Calculated properties

With ωB97M-V/SMD//B3LYP-D4, we obtain for acid-assisted (H3O⁺) Si–N bond breaking by H2O at SiF2-NH in the Si3N4 model ring SiF2NH(SiH2NH)3 in aqueous medium (1 M etchant, 3 more waters treated explicitly, associative channel) (remark: this method missed its lab check; ωB97M-V's Si-N barriers are far below those from measured etch rates) a gas-phase electronic part of the Gibbs energy barrier at 25 °C of -56.6 kJ/mol, a continuum solvation part of the Gibbs energy barrier at 25 °C of 46.9 kJ/mol, a zero-point part of the Gibbs energy barrier at 25 °C of 9.0 kJ/mol, a thermal enthalpy part of the Gibbs energy barrier at 25 °C of 0.5 kJ/mol and an entropic (-TΔS) part of the Gibbs energy barrier at 25 °C of 53.2 kJ/mol.
Calculations on hydrogen interstitial in a-Ga2O3 (model 6 (180 atoms/cell)) with HSE06 (relaxed in HSE06) + transition-state theory with r2SCAN prefactors (remark: a learned potential made the glass; the activation energy is too high, to judge by measurements) yield a log10 of the diffusivity's Arrhenius prefactor in cm²/s (charge +1, 100 to 400 °C) of -1.6.
Calculations on Si on Hf's site next to Sr on Hf's site in HfZrO4 (Pc) (polar orthorhombic phase, Hf and Zr in alternate (001) planes, charge -1, spin 1/2, about C1 symmetry, nucleus: Zr with 7 O at 2.06 to 2.34 Å, 2.15 Å from the atom with the most spin) with DD-PBE0 on HSE06 geometries (remark: this charge is never the stable one; the isotropic part is numerically unsure by about 3 MHz; the isotropic part lacks core polarization) yield an isotropic ⁹¹Zr hyperfine coupling a of -0.01 MHz.
Calculations on an extra S atom in amorphous TiN (in one cell, at the highest saddle of the easiest endless path, with nearby atoms Ti 2.22, Ti 2.25, Ti 2.32, Ti 2.39, Ti 2.47 Å away) with r2SCAN (remark: a learned potential made the glass) yield a Bader charge of S of -1.21 e, a rough partial volume of S of 16.9 Å³ and a largest displacement of a host atom (one of N) of 1.65 Å.
Calculations on V_O defect in amorphous In-Al-Zn oxide, In/Al/Zn = 3/1/2 (5-site average, 3 In + 1 Zn around O, EF = E_CBM, chemical potential from ½O2) with HSE06 (remark: a learned potential made the glass; not checked against measurements; some of its traps are shallow in r2SCAN, and may ionise in a larger cell) yield a formation energy (charge 0) of 3.34 eV.
Calculations on the N_O-N_O associate in monoclinic HfO2 (P21/c) (at O sites with 3 Hf neighbors (average 2.08 Å) and 3 Hf neighbors (average 2.08 Å), spin moment 1 μB in the +1 charge state and 0 μB in the 0 charge state) with r2SCAN (remark: it has rearranged away from the named sites; one charge is never the lowest (negative U); such energies were too low in their lab check) yield a vertical emission energy if radiative (electron capture at charge +1) of 1.27 eV and a vertical photoionization energy (electron release from charge 0) of 3.86 eV.
With r2SCAN molecular dynamics, we obtain for one impact of a neutral 35 eV Ar atom on amorphous SiO2 covered with Si-CH3 at 4.1 per 100 Å² (incident along the normal, on a line that passes 0.98 Å from H 1.2 Å above the top and 1.54 Å from H 1.4 Å above the top, slab at 0 K) (remark: the total energy wasn't well conserved; one trajectory, not a mean; a learned potential made the glass) a greatest recoil energy of any of the slab's O atoms of 1.84 eV, a greatest recoil energy of any of the slab's Si atoms of 1.72 eV, a greatest recoil energy of any of the slab's C atoms of 5.20 eV and a greatest recoil energy of any of the slab's H atoms of 1.14 eV.
With ωB97X-D3(BJ), we obtain for the gas-phase protolysis NbI5 + HN(CH3)2 → Nb(N(CH3)2)I4 + HI a transition-state entropy at 298 K and 1 bar (relative to the separated reactants, singlet path, step 2 of 2) of -169.0 J/(mol K) and a zero-point contribution to the transition-state enthalpy (relative to the separated reactants, singlet path, step 2 of 2) of -10.7 kJ/mol.
Calculations on Cl on O's site in amorphous In-Ga-Zn oxide (In:Ga:Zn = 3:2:1) (mean over sites) with HSE06 (remark: a learned potential made the glass; not checked against measurements; some of the neutral vacancies are shallow in r2SCAN, and may ionise in a larger cell) yield a Fermi level, counted upwards from the conduction band minimum, at which the ion takes two electrons and parts into a neutral O vacancy and a distant ion (charge +1) of 0.69 eV.
With r2SCAN+rVV10, we obtain for Ce-substituted Pca2₁ Hf0.5Zr0.5O2, 12.5% of cation sites (film orientation (001), biaxial strain +2%, one Hf14Zr14Ce4O64 SQS, switching path: uniform, via Pbcm, oxygen through the cation planes) a volume per cation site (at the transition state) of 34.24 Å³ and a calculated band gap (at the transition state) of 1.93 eV.
Calculations on an ordered monolayer of the phosphonic acid C6H6F9O3P (R-PO(OH)2 → RPO3H* + H*, R = 1H,1H,2H,2H-perfluorohexyl, H* on a surface anion) on bare (-111) surface of the monoclinic polymorph of ZrO2 with r2SCAN+rVV10 on rev-vdW-DF2 geometries (remark: not checked against measurements; a small difference, which magnifies errors; at one density or more, protons moved, so the layer isn't quite the equation's product) yield a reaction energy per added molecule (on going from 2.25 to 3.38 per nm², negative if favourable) of -2.8 eV.
With rev-vdW-DF2, we obtain for the formation of CH3O* and H* from CH3OH* on the Ir(111) slab with Cp preadsorbed at a surface density of 1.9 nm⁻² (surface cell area 1.61 nm²) (remark: this method missed its lab check on clean surfaces' barriers; the layer has a lower arrangement that the search missed; any barrier to entering the layer is left out) an energy of the transition state relative to the gas-phase reactant of 0.06 eV.
Calculations on [Hg(C10H12N2O8)(H2O)]²⁻ in aqueous solution (distorted capped trigonal prismatic, singlet, ligand bound by 2 amine N and 4 carboxyl O; ligand, in any protonation state: ethylenediaminetetraacetate) with ωB97M-V/SMD//B3LYP-D4 with no outer waters yield a HOMO energy of -8.833 eV, a LUMO energy (may be a diffuse state) of 0.555 eV, a continuum solvation energy of -756.9 kJ/mol and a dipole moment (about the center of mass) of 10.74 D.
With RPBE on rescaled r2SCAN geometries, we obtain for a free-standing 1.23 nm diameter [001] nanowire of Si2 Ti1 (Cmcm) (wire stoichiometry Ti10Si20, 30 atoms in the 1D unit cell) a density of states at the Fermi level of 0.478 states/(eV atom).
With r2SCAN, we obtain for a Ga atom (bonded to 5 O; 3.38 Å from the defect) at an O vacancy holding two H (charge 0; as two H on metals; the missing O was bonded to 1 In, 2 Ga and 1 Zn; nearest metals Ga at 2.0 Å, Ga at 2.2 Å, In at 2.3 Å, Zn at 2.8 Å and Ga at 3.4 Å) in amorphous In-Ga-Zn-O (In:Ga:Zn = 2:3:1) (remark: such values missed their lab check; a learned potential made the glass) a quadrupole coupling C_Q of ⁷¹Ga of 10.8 MHz and a field-gradient asymmetry η of 0.62.
Calculations on the reaction As-Se + HF → As-F + H-Se of one molecule with one As-Se bond in amorphous As2Se3 network (in the product, at one 2.43 Å As–Se bond picked for a low product, with the attacked As bonded to 3 Se, and the leaving Se to 2 As at 88° to the bond) with r2SCAN+rVV10 (remark: a learned potential made the glass) yield a distance from the attacked As to the leaving Se of 4.21 Å, a distance from the attacked As to the molecule's F of 1.81 Å, a distance from the molecule's F to the transferred H of 2.04 Å and a distance from the leaving Se to the transferred H of 1.48 Å.